DFT results

| Formula | Space group | Functional | Modulus of rigidity (G) [GPa] | Tensile modulus [GPa] |
|---|---|---|---|---|
| triclinic FePt8 | P-1, triclinic | r2SCAN | 76 | 209 |
| monoclinic Ti6N5 | C2/m, monoclinic | PBEsol | 163 | 402 |